{"compound": "freestanding (110)-oriented rutile TiO₂ (P42/mnm) film 6 cation layers thick", "system": "2×1 cell, bare, doped with 1 N for O and 1 F for O per 38 Å² cell, dopants in the outermost cation layer", "method": "r²SCAN+rVV10", "remark": "this method missed its lab check", "dopant segregation energy ΔE_seg from the middle of the film (negative when favoured) [eV per N]": -0.435}
{"compound": "substrate-free ZrO₂ film 6 cation layers thick, cut parallel to the (-111) plane of the monoclinic P21/c crystal", "system": "with 2 H2O taken up on each face, doped with 2 N for O and 1 O vacancy per 44 Å² cell, dopants in the second cation layer", "method": "r²SCAN+rVV10", "remark": "this method missed its lab check", "dopant segregation energy ΔE_seg from the middle of the film (negative when favoured) [eV per N]": -0.034}
{"compound": "substrate-free Hf₀.₅Zr₀.₅O₂ film 6 cation layers thick, cut parallel to the (001) plane of the monoclinic P21/c crystal", "system": "Hf and Zr in alternate planes, 2×1 cell, bare, doped with 1 N for O and 1 F for O per 53 Å² cell, dopants in the second cation layer at the face with the lower vacuum level before doping", "method": "PBEsol on r²SCAN+rVV10 geometries", "remark": "the same calculation in r2SCAN+rVV10 missed its lab check", "dopant segregation energy ΔE_seg from the middle of the film (negative when favoured) [eV per N]": -0.002}